Q: What does r2SCAN ΔSCF on r2SCAN+rVV10 geometries give for an I atom (bonded to 2 Ni of the surface) of reacted SiH2I2 (split into SiH2 (on Ni and Si), I (on Ni) and I (on Si)) on bare NiSi(010), in the setting Pnma, whose b is the shortest axis (coverage 0.89 per nm²) (remark: its lab check passed, but had no case like this; the thin slab distorts; the surface is metastable, as it has a lower form; other products may be lower)?
A: The binding energy of the I 3d5/2 photoemission line (zero at the Fermi level, calibrated using one measured line) is 619.25 eV.

Q: What does PBEsol ΔSCF on r2SCAN+rVV10 geometries give for an I atom (in HI2Si; bonded to Si; one of 2 alike) of reacted SiH2I2 (split into HI2Si (on O) and H (on Si)) on dried amorphous SiO2 substrate with exposed, strained silicon sites and 1.4 × 10¹⁴ free OH groups per cm² (coverage 0.69 × 10¹⁴ cm⁻²) (remark: its lab check passed, but had no case like this; one small patch, and a learned potential made the glass; the surface is metastable, as it has a lower form; other products may be lower)?
A: The I 3d5/2 core-level binding energy (CLBE, from the surface's pre-adsorption vacuum level, aligned to one measured peak) is 625.94 eV.

Q: What does r2SCAN ΔSCF on r2SCAN+rVV10 geometries give for an I atom (in HfI3; bonded to Hf; one of 3 alike) of the adsorbed product of the step Si-H* + HfI4 → Si-HfI3* + HI on H-terminated Si(100)-(2×1) (one H per dimer atom) (coverage 0.85 × 10¹⁴ cm⁻²) (remark: its lab check passed, but had no case like this; the product may have lower forms)?
A: The I 3d5/2 core-level binding energy (CLBE, from the surface's pre-adsorption vacuum level, aligned to one measured peak) is 624.99 eV.

Task: estimate the r2SCAN ΔSCF on r2SCAN+rVV10 geometries result for an I atom (bonded to Co and Si of the surface) of reacted HI (split into I (on Co and Si) and H (on Co)) on bare CoSi2(111), ending in a Si-Co-Si trilayer (coverage 0.91 per nm²) (remark: its lab check passed, but had no case like this; other products may be lower).
Answer: binding energy of the I 3d5/2 photoemission line (zero at the Fermi level, calibrated using one measured line) 619.30 eV